Simulation summary

1. amorphous InGaZnO4, O atom (of a hydroxyl; neighbours Zn at 1.94 Å (which has 4 O), Zn at 1.95 Å (4 O), In at 2.56 Å (4 O); H at 0.995 Å; 1.0 Å from the defect) at interstitial H (charge -1; as a hydroxyl; nearest metals Zn at 2.4 Å, Zn at 2.4 Å, Zn at 2.4 Å, Zn at 2.9 Å and Zn at 3.0 Å): r2SCAN meta-GGA (remark: such values missed their lab check; a learned potential made the glass; metals trap two of the electrons, and in HSE06 such forms are almost never as stable as charge +1; includes a lasting rearrangement of the glass; the sign means little, as η is near 1) quadrupole coupling C_Q of ¹⁷O 4.83 MHz, field-gradient asymmetry η 0.94